MoSiN$_{3}$H (R3m) / r²SCAN+D4 / net magnetization 0.00 Bohr magnetons per atom